Calculations on the gas-phase dissociation GaPhCl2⁺ → GaPhCl + Cl⁺ with ωB97M-V//ωB97X-D3(BJ) (remark: not checked against measurements) yield an energy of dissociation at 0 K of 8.11 eV.
With ωB97M-V//ωB97X-D3(BJ), we obtain for the gas-phase dissociation MeOCH2CH2OMe⁺ → CH3OCH2CH2OCH2⁺ (rearranged) + H (parent molecule: 1,2-dimethoxyethane) (remark: not checked against measurements) an energy of dissociation at 0 K of 1.31 eV.